Calculated properties

We ran r2SCAN on the (110) surface plane of FeSi (iron monosilicide) (Pm-3m) (top layer FeSi, then FeSi) and found that its surface energy γ is 1.86 J m-2. We ran r2SCAN on a random mixed crystal of TaxNb1−xGe2 (x = 0.5) (P6_222) and found that its mean first-shell distance R for Ta–Ge pairs is 2.80 angstrom and its mean first-shell distance R for Nb–Ge pairs is 2.79 angstrom. When the (100) surface plane of Bi5 Nb3 O15 (Pnc2) (top layer a half-occupied layer of Bi, then 2 O, from the bulk band edges) is calculated with HSE06, the electron affinity χ is 2.89 eV. We ran r2SCAN on the (001) surface plane of Ag1 As1 Na2 (Cmcm) (top layer a half-occupied layer of Na2As, then Ag) and found that its surface energy γ is 0.58 J m-2. When Al on C's site in 2H-SiC (P63mc) (in the growth that favours it most) is calculated with r2SCAN with HSE06 band edges, the charge-state +3 formation energy (EF at the VB maximum) is 4.61 eV, the charge-state +2 formation energy (EF at the VB maximum) is 5.13 eV and the charge-state +1 formation energy (EF at the VB maximum) is 6.02 eV. When the (110) surface of Ti6Ga2C (Fm-3m) (ending in Ti2Ga2C over 4 Ti) is calculated with r2SCAN, the workfunction is 3.85 eV. When a sulfur vacancy (V_S) in S1 Se1 Zn2 (P3m1) is calculated with r2SCAN with HSE06 band edges, the trap level Et − Ev (2+/0) is 1.25 eV and the trap depth Ec − Et (2+/0) is 1.41 eV. We ran r2SCAN+rVV10 on Bi2 Mg1 (Cmcm) and found that its exfoliation energy per unit area is 32.2 meV/Å^2, its energy per atom required to isolate a layer from the bulk is 158 meV/atom, its density of states D(EF) of the free-standing layer is 0.40 per eV per atom, its work function W of the 2D sheet is 3.55 eV and its out-of-plane distance between a layer's outermost nuclei is 2.98 angstrom. We ran HSE06 on the oxygen-zinc pair (O_P–Zn_Ga) in GaP (gallium phosphide) and found that its trap level Et − Ev (0/2−) is 1.97 eV and its trap depth Ec − Et (0/2−) is 0.27 eV. We ran r2SCAN on the (21-31) surface plane of η-Cu2In (top layer a half-occupied layer of Cu, then In) and found that its directionally averaged tensile surface stress is 2.2 N/m. When O vacancy in Li4InAsO6 (C2) (site 4c at 0.22 0.15 0.28) is calculated with DD-RSH-CAM (remark: further charges may be stable), the trap level Et − Ev (2+/0) is 4.18 eV, the trap depth Ec − Et (2+/0) is 2.55 eV, the trap level Et − Ev (0/2−) is 5.69 eV and the trap depth Ec − Et (0/2−) is 1.04 eV. When the (01-12) surface of delafossite CuGaO2 (R-3m) (ending in O over CuGa) is calculated with r2SCAN, the filled surface-state level above Ev is 0.16 eV and the directionally averaged tensile surface stress is 1.6 N/m.